According to rev-vdW-DF2, chd adsorbed on Ru(0001) precovered with 1.3 PhEt per nm² (1.59 nm² cell, PhEt: ethylbenzene, chd: 1,3-cyclohexadiene) (remark: this method missed its lab check on clean surfaces) has an adsorbate binding energy (negative = attractive) of -2.02 eV.